Compound, Space group, System, Theory, Remark, net spin magnetisation per cell [Bohr magnetons], Largest on-site spin moment [Bohr magnetons]
ScAlO3, R3c, "neutral H interstitial, 70-atom cell", PBEsol, -, 0.995, 0.065
lanthanum oxide (La2O3), P6/mmm, "N incorporated on the O sublattice (N_O), 1 out of 18", PBE, -, 1, 0.700
KRbH2, R-3m, "Ba incorporated on the K sublattice (Ba_K), 1 out of 7", r²SCAN+D3(BJ), doubtful, 0.480, 0.076
chalcopyrite lithium indium telluride, I-42d, "neutral Li-on-In antisite (Li_In), supercell of 32 atoms", r2SCAN, "doubtful: the moment doesn't fit the electron count, so bands are partly filled on this k-mesh", 0.788, 0.065
NaAgBr2, R-3m, "S incorporated on the Br sublattice (S_Br), 1 out of 14", PBEsol, -, 1, 0.198
Sr4As2O, I4/mmm, "Ge incorporated on the As sublattice (Ge_As), 1 out of 10", r2SCAN, -, 1, 0.263
cubic Y2O3, Ia-3, "neutral Li interstitial, 40-atom cell", WC, -, 0.926, 0.074
orthorhombic barium orthosilicate, Pnma, "La incorporated on the Ba sublattice (La_Ba) (20-fold site), 1 out of 8", LAK, -, 1, 0.430
YSi2TaO8, I-4m2, "neutral vacant Si site (Va_Si) (site 1 of 2), supercell of 36 atoms", r2SCAN, -, 4.001, 0.696
In3PAsSb, P3m1, "Cd substituting for In (next to 1 As and 3 Sb), 1 in 12", HSE06+D3(BJ), doubtful, 0.022, 0.002
Zn2SSe, P-4m2, "neutral vacant Zn site (Va_Zn), -0.8% biaxial strain in the (001) plane, 32-atom supercell", LDA, "doubtful: the moment doesn't fit the electron count, so bands are partly filled on this k-mesh", 0.834, 0.187
Mg4TeSe3, P-43m, "As incorporated on the Se sublattice (As_Se), 1 out of 12", LDA, -, 1, 0.470
Al2GaN3, Cm, "neutral H at an interstitial site (H_i), supercell of 24 atoms", r²SCAN+D3(BJ), -, 0.958, 0.248
cesium tetrabromopalladate(II) (Cs2PdBr4), P4/mmm, "S incorporated on the Br sublattice (S_Br), 1 out of 16", SCAN, -, 1, 0.483
AlGaO3, P1, "neutral vacant Ga site (Va_Ga) (6-fold site), supercell of 30 atoms", LDA, -, 3, 0.463
zinc oxide (ZnO), -, "Mn incorporated on the Zn sublattice (Mn_Zn), 1 out of 18", PBEsol, -, 4.927, 4.247
cobalt aluminate (CoAl2O4), Fd-3m, "neutral vacant Co site (Va_Co), supercell of 28 atoms", PBE, -, 3.027, 2.856
NbCoPb, Imm2, "Fe substituting for Co, under +3% of biaxial strain in the (110) plane, 25% Fe", PBE, -, 1, 1.277
bismuth tellurochloride (BiTeCl), P6_3mc, "Se incorporated on the Cl sublattice (Se_Cl), 1 out of 8", LDA, "doubtful: the moment doesn't fit the electron count, so bands are partly filled on this k-mesh", 0.527, 0.081
AlInAsSb, P3m1, "Pb incorporated on the In sublattice (Pb_In), 1 out of 9", PBE0, -, 1, 0.037
Cs2MnTe2, C2/c, "Ag substituting for Mn, 1 in 6", r²SCAN+rVV10, -, 4, 4.346
SrMn2O4, C2/c, "neutral Sr vacancy, 28-atom cell", r2SCAN, -, 0.000, 3.095
molybdenite (molybdenum disulfide), P6_3/mmc, "neutral Mo-on-S antisite (Mo_S), supercell of 24 atoms", LDA, -, 2, 1.818
Mo2W2Se7Te, Cm, "Bi incorporated on the Te sublattice (Bi_Te), 1 out of 4", r²SCAN+D3(BJ), -, 1, 0.169
YLiSe2, R-3m, "Zr incorporated on the Y sublattice (Zr_Y), doped with 25% zirconium", PBE, doubtful, 0.243, 0.099
GeSn3O8, P2/m, "neutral vacant Sn site (Va_Sn) (site 1 of 2), supercell of 48 atoms", LDA, "doubtful: the moment doesn't fit the electron count, so bands are partly filled on this k-mesh", 3.869, 0.501
Mo2S3Se, P3m1, "neutral vacant Mo site (Va_Mo) (next to 6 S), supercell of 24 atoms", PBE+D3(BJ), "doubtful: the moment doesn't fit the electron count, so bands are partly filled on this k-mesh", 1.812, 0.241
Al2BiYO6, R32, "Sr incorporated on the Y sublattice (Sr_Y), 1 out of 4", PBE, doubtful, 0.434, 0.038
LaH2F, P6/mmm, "O incorporated on the H sublattice (O_H), doped with 6.25% oxygen", PBE+D3, "doubtful: the moment doesn't fit the electron count, so bands are partly filled on this k-mesh", 0.556, 0.129
YScO3, R32, "F substituting for O (site 1 of 2), 1 in 18", r2SCAN, -, 1, 0.180
Ga3InS4, P3m1, "Si incorporated on the Ga sublattice (Si_Ga) (site 2 of 3), 1 out of 12", PBE+D3(BJ), doubtful, 0.203, 0.012
aluminum arsenide (AlAs), -, "Ge incorporated on the As sublattice (Ge_As), 1 out of 27", revPBE, doubtful, 0.182, 0.030